Calculated properties

Calculations on α-cristobalite SiO$_{2}$(101) precovered with 4.9 F/nm², with 2.5 O/nm² each then replaced by 2 F (in-plane supercell area: 1.63 nm2) with r²SCAN+rVV10 yield a mean net atomic charge (Bader) before modification, surface Si that gains 1 added F neighbours of 3.37 e, an avg. Bader partial charge, surface Si carrying 1 added F, after modification of 3.38 e, an average backbond length to O before the modification for surface Si bound to 1 of the added F (intact backbonds only) of 1.612 angstrom and an avg. Si-O back bond length, modified surface, intact bonds, surface Si with 1 added F of 1.603 angstrom.
With r²SCAN+rVV10, we obtain for S/Mo(100) with 1.3 S atoms nm⁻² adsorbed on the originally clean surface (in-plane supercell area: 0.79 nm2) (remark: a rebuilt layer, which a real surface needn't reach; r2SCAN+rVV10's magnetism here may be an artefact) a mean net atomic charge (Bader) before modification, surface Mo that gains 1 added S neighbours of -0.07 e, an avg. Bader partial charge, surface Mo carrying 1 added S, after modification of 0.14 e, a starting mean length of the surviving Mo–Mo back bonds at surface Mo to which 1 added S will be bonded of 2.709 angstrom and a post-modification average Mo–Mo back-bond distance (unbroken bonds) at surface Mo sites with 1 added S of 2.802 angstrom.
With r²SCAN+rVV10, we obtain for a rearranged form of amorphous Si3N4 with NH2 and NH, after adsorbing 5.2 HCl per nm² (1.16 nm² cell) (remark: a rebuilt layer, which a real surface needn't reach; one patch of a glass that a learned potential made) a ⟨q$_{Bader}$⟩ before modification, lifted surface N bonded to 1 added H of -2.40 e, a mean Bader charge after the modification, lifted surface N bonded to 1 H of the added atoms of -2.03 e, a mean bond length before surface treatment for the retained back bonds to silicon of a lifted surface nitrogen atom binding 1 added H of 1.721 angstrom and a mean bond length after surface treatment for the retained back bonds to silicon of a lifted surface nitrogen atom binding 1 added H of 1.692 angstrom.
Calculations on Cl/Ni(111) with 9.6 Cl atoms nm⁻² adsorbed on the originally clean surface (in-plane supercell area: 0.62 nm2) with r²SCAN+rVV10 yield a mean net atomic charge (Bader) before modification, surface Ni that gains 1 added Cl neighbours of -0.04 e, an avg. Bader partial charge, surface Ni carrying 1 added Cl, after modification of 0.18 e, a starting mean length of the surviving Ni–Ni back bonds at surface Ni to which 1 added Cl will be bonded of 2.446 angstrom and a post-modification average Ni–Ni back-bond distance (unbroken bonds) at surface Ni sites with 1 added Cl of 2.432 angstrom.
Calculations on the surface of amorphous Al$_{2}$O$_{3}$, initially clean, on which O atoms at an areal density of 0.9 nm⁻² have each been replaced with 2 F (in-plane supercell area: 1.11 nm2) with r²SCAN+rVV10 (remark: a rebuilt layer, which a real surface needn't reach; one patch of a glass that a learned potential made; the slab may be too thin) yield a mean net atomic charge (Bader) before modification, surface Al that gains 1 added F neighbours of 2.58 e, an avg. Bader partial charge, surface Al carrying 1 added F, after modification of 2.60 e, an average backbond length to O before the modification for surface Al bound to 1 of the added F (intact backbonds only) of 1.844 angstrom and an avg. Al-O back bond length, modified surface, intact bonds, surface Al with 1 added F of 1.823 angstrom.
Calculations on I/Ir(111) with 3.9 I atoms nm⁻² adsorbed on the originally clean surface (in-plane supercell area: 0.76 nm2) with r²SCAN+rVV10 yield a mean net atomic charge (Bader) before modification, surface Ir that gains 1 added I neighbours of -0.07 e, an avg. Bader partial charge, surface Ir carrying 1 added I, after modification of -0.04 e, a starting mean length of the surviving Ir–Ir back bonds at surface Ir to which 1 added I will be bonded of 2.699 angstrom and a post-modification average Ir–Ir back-bond distance (unbroken bonds) at surface Ir sites with 1 added I of 2.707 angstrom.
With r²SCAN+rVV10, we obtain for Si(100)-(2×1) surface with every dimer terminated by one H per atom, loaded with 3.4 HCl/nm² (in-plane supercell area: 1.18 nm2) (remark: a rebuilt layer, which a real surface needn't reach) a mean net atomic charge (Bader) before modification, surface Si that gains 1 added H neighbours of 0.51 e, an avg. Bader partial charge, surface Si carrying 1 added H, after modification of 1.21 e, a starting mean length of the surviving Si–Si back bonds at surface Si to which 1 added H will be bonded of 2.358 angstrom and a post-modification average Si–Si back-bond distance (unbroken bonds) at surface Si sites with 1 added H of 2.335 angstrom.
Calculations on hydroxylated β-Ga2O3(010), with 5.8 terminal OH and 5.8 bridging OH per nm², after adsorbing 1.5 HCl per nm² (1.37 nm² cell) with r²SCAN+rVV10 yield a mean net atomic charge (Bader) before modification, surface Ga that gains 1 added Cl neighbours of 2.00 e, an avg. Bader partial charge, surface Ga carrying 1 added Cl, after modification of 1.93 e, an average backbond length to O before the modification for surface Ga bound to 1 of the added Cl (intact backbonds only) of 1.939 angstrom and an avg. Ga-O back bond length, modified surface, intact bonds, surface Ga with 1 added Cl of 1.934 angstrom.
Calculations on a rearranged form of fluorinated monoclinic ZrO2(-111), with F, after replacing 1.5 O per nm² by 2 F each (1.33 nm² cell) with r²SCAN+rVV10 (remark: a rebuilt layer, which a real surface needn't reach) yield a mean net atomic charge (Bader) before modification, surface Zr that gains 1 added F neighbours of 2.73 e, an avg. Bader partial charge, surface Zr carrying 1 added F, after modification of 2.75 e, an average bond length d$_{avg}$ of unbroken back bonds to F and O (pre-modification, surface Zr that bonds to 1 added F) of 2.168 angstrom and an average bond length d$_{avg}$ of unbroken back bonds to F and O (modified surface, surface Zr bonded to 1 added F) of 2.163 angstrom.
With r²SCAN+rVV10, we obtain for (100)-(2×1) Si$_{0.5}$Ge$_{0.5}$ with a single H on each dimer atom, after trading 4.9 H per nm² for Br (in-plane supercell area: 1.23 nm2) (remark: one random arrangement of the alloy) a mean net atomic charge (Bader) before modification, surface Ge that gains 1 added Br neighbours of 0.19 e, an avg. Bader partial charge, surface Ge carrying 1 added Br, after modification of 0.30 e, a mean length of the intact back bonds to Ge, Si before the modification (surface Ge bonded to 1 Br of the added atoms) of 2.439 Å and a mean length of the intact back bonds to Ge, Si after the modification (surface Ge bonded to 1 Br of the added atoms) of 2.451 Å.
With r²SCAN+rVV10, we obtain for fluorinated MgO(111) with 13.1 bridging F atoms per nm², in which 6.6 O atoms per nm² are then each replaced by 2 F (in-plane supercell area: 0.92 nm2) (remark: a rebuilt layer, which a real surface needn't reach) a mean net atomic charge (Bader) before modification, surface Mg that gains 1 added F neighbours of 1.75 e, an avg. Bader partial charge, surface Mg carrying 1 added F, after modification of 1.76 e, an average bond length d$_{avg}$ of unbroken back bonds to F and O (pre-modification, surface Mg that bonds to 1 added F) of 2.058 angstrom and an average bond length d$_{avg}$ of unbroken back bonds to F and O (modified surface, surface Mg bonded to 1 added F) of 2.062 angstrom.
Calculations on a bixbyite In$_{2}$O$_{3}$(111) slab with 20.3 H adatoms per nm² on its originally bare surface (in-plane supercell area: 1.78 nm2) with r²SCAN+rVV10 (remark: a rebuilt layer, which a real surface needn't reach; electrons probably enter the slab's conduction band, so it's sensitive to the cell and method) yield a ⟨q$_{Bader}$⟩ before modification, lifted surface In bonded to 4 added H of 1.92 e and a mean Bader charge after the modification, lifted surface In bonded to 4 H of the added atoms of 1.11 e.
Calculations on Br/Al(110) with 2.2 Br atoms nm⁻² adsorbed on the originally clean surface (in-plane supercell area: 0.90 nm2) with r²SCAN+rVV10 yield a mean net atomic charge (Bader) before modification, surface Al that gains 1 added Br neighbours of -0.07 e, an avg. Bader partial charge, surface Al carrying 1 added Br, after modification of 0.74 e, a starting mean length of the surviving Al–Al back bonds at surface Al to which 1 added Br will be bonded of 2.789 angstrom and a post-modification average Al–Al back-bond distance (unbroken bonds) at surface Al sites with 1 added Br of 2.846 angstrom.
Calculations on fluorinated monoclinic HfO2(001), with 7.6 bridging F per nm², after adsorbing 3.8 HF per nm² (1.05 nm² cell) with r²SCAN+rVV10 (remark: the starting surface has a lower form) yield a mean net atomic charge (Bader) before modification, surface Hf that gains 1 added F neighbours of 2.72 e, an avg. Bader partial charge, surface Hf carrying 1 added F, after modification of 2.81 e, an average bond length d$_{avg}$ of unbroken back bonds to F and O (pre-modification, surface Hf that bonds to 1 added F) of 2.071 angstrom and an average bond length d$_{avg}$ of unbroken back bonds to F and O (modified surface, surface Hf bonded to 1 added F) of 2.149 angstrom.
Calculations on AlN(10-10), with one NH2 on each top Al and one H on each top N, after adsorbing 8.6 HF per nm² (in-plane supercell area: 0.93 nm2) with r²SCAN+rVV10 (remark: a rebuilt layer, which a real surface needn't reach) yield a ⟨q$_{Bader}$⟩ before modification, lifted surface Al bonded to 3 added F of 2.51 e and a mean Bader charge after the modification, lifted surface Al bonded to 3 F of the added atoms of 2.60 e.
With r²SCAN+rVV10, we obtain for Cl/Cu(110) with 11.2 Cl atoms nm⁻² adsorbed on the originally clean surface (in-plane supercell area: 0.72 nm2) (remark: a rebuilt layer, which a real surface needn't reach) a ⟨q$_{Bader}$⟩ before modification, lifted surface Cu bonded to 3 added Cl of 0.00 e, a mean Bader charge after the modification, lifted surface Cu bonded to 3 Cl of the added atoms of 0.62 e, a ⟨d_Cu–Cu⟩ of intact back bonds prior to surface modification (lifted surface Cu bearing 3 added Cl) of 2.518 angstrom and an average length of the intact Cu–Cu back bonds after surface modification, for a lifted surface Cu bonded to 3 added Cl of 2.615 angstrom.
With r²SCAN+rVV10, we obtain for 4H-SiC(0001), with one H on each top Si atom, after adsorbing 12.2 H per nm² (in-plane supercell area: 0.98 nm2) (remark: a rebuilt layer, which a real surface needn't reach; on the hexagonally stacked one of this polytype's two terraces) a ⟨q$_{Bader}$⟩ before modification, lifted surface C bonded to 1 added H of -2.89 e, a mean Bader charge after the modification, lifted surface C bonded to 1 H of the added atoms of -1.49 e, a mean bond length before surface treatment for the retained back bonds to silicon of a lifted surface carbon atom binding 1 added H of 1.879 angstrom and a mean bond length after surface treatment for the retained back bonds to silicon of a lifted surface carbon atom binding 1 added H of 1.875 angstrom.
With r²SCAN+rVV10, we obtain for anatase TiO$_{2}$(101), initially without adsorbates, modified by swapping 7.8 O per square nanometre for 2 Cl apiece (in-plane supercell area: 1.16 nm2) (remark: a rebuilt layer, which a real surface needn't reach) a ⟨q$_{Bader}$⟩ before modification, lifted surface Ti bonded to 2 added Cl of 2.30 e, a mean Bader charge after the modification, lifted surface Ti bonded to 2 Cl of the added atoms of 2.25 e, a mean bond length before surface treatment for the retained back bonds to oxygen of a lifted surface titanium atom binding 2 added Cl of 1.967 angstrom and a mean bond length after surface treatment for the retained back bonds to oxygen of a lifted surface titanium atom binding 2 added Cl of 1.939 angstrom.
With r²SCAN+rVV10, we obtain for initially bare wurtzite ZnO(10$\bar{1}$0) with 3.0 × 10¹⁴ O cm⁻² each replaced by 2 F (in-plane supercell area: 1.34 nm2) a mean net atomic charge (Bader) before modification, surface Zn that gains 1 added F neighbours of 1.27 e, an avg. Bader partial charge, surface Zn carrying 1 added F, after modification of 1.32 e, an average backbond length to O before the modification for surface Zn bound to 1 of the added F (intact backbonds only) of 1.946 angstrom and an avg. Zn-O back bond length, modified surface, intact bonds, surface Zn with 1 added F of 1.948 angstrom.
Calculations on Cl-adsorbed RuAl(110) (θ = 12.0 Cl/nm², initially adsorbate-free surface) (in-plane supercell area: 1.00 nm2) with r²SCAN+rVV10 (remark: a rebuilt layer, which a real surface needn't reach; r2SCAN+rVV10's magnetism here may be an artefact) yield a mean net atomic charge (Bader) before modification, surface Ru that gains 1 added Cl neighbours of -1.83 e, an avg. Bader partial charge, surface Ru carrying 1 added Cl, after modification of -1.00 e, an average backbond length to Al before the modification for surface Ru bound to 1 of the added Cl (intact backbonds only) of 2.577 angstrom and an avg. Ru-Al back bond length, modified surface, intact bonds, surface Ru with 1 added Cl of 2.607 angstrom.
With r²SCAN+rVV10, we obtain for F-adsorbed NiAl(110) (θ = 17.3 F/nm², initially adsorbate-free surface) (in-plane supercell area: 0.92 nm2) (remark: a rebuilt layer, which a real surface needn't reach) a ⟨q$_{Bader}$⟩ before modification, lifted surface Al bonded to 4 added F of 1.51 e, a mean Bader charge after the modification, lifted surface Al bonded to 4 F of the added atoms of 2.42 e, a mean bond length before surface treatment for the retained back bonds to nickel of a lifted surface aluminum atom binding 4 added F of 2.482 angstrom and a mean bond length after surface treatment for the retained back bonds to nickel of a lifted surface aluminum atom binding 4 added F of 2.432 angstrom.
Calculations on initially bare InP(110), after adsorbing 2.0 HBr per nm² (1.47 nm² cell) with r²SCAN+rVV10 yield a mean net atomic charge (Bader) before modification, surface In that gains 1 added Br neighbours of 0.87 e, an avg. Bader partial charge, surface In carrying 1 added Br, after modification of 1.09 e, an average backbond length to P before the modification for surface In bound to 1 of the added Br (intact backbonds only) of 2.512 angstrom and an avg. In-P back bond length, modified surface, intact bonds, surface In with 1 added Br of 2.557 angstrom.
With r²SCAN+rVV10, we obtain for initially clean Ge(100)-p(2×2) with buckled dimers after adsorption of 12.5 Cl atoms per nm² (in-plane supercell area: 1.28 nm2) (remark: a rebuilt layer, which a real surface needn't reach) a mean net atomic charge (Bader) before modification, surface Ge that gains 1 added Cl neighbours of 0.00 e, an avg. Bader partial charge, surface Ge carrying 1 added Cl, after modification of 0.49 e, a starting mean length of the surviving Ge–Ge back bonds at surface Ge to which 1 added Cl will be bonded of 2.495 angstrom and a post-modification average Ge–Ge back-bond distance (unbroken bonds) at surface Ge sites with 1 added Cl of 2.464 angstrom.
With r²SCAN+rVV10, we obtain for initially bare TiN(111), ending in Ti, after replacing 1.1 N per nm² by 3 Cl each (0.93 nm² cell) (remark: its electronic state is in doubt) a mean net atomic charge (Bader) before modification, surface Ti that gains 1 added Cl neighbours of 1.04 e, an avg. Bader partial charge, surface Ti carrying 1 added Cl, after modification of 1.13 e, an average backbond length to N before the modification for surface Ti bound to 1 of the added Cl (intact backbonds only) of 2.059 angstrom and an avg. Ti-N back bond length, modified surface, intact bonds, surface Ti with 1 added Cl of 2.057 angstrom.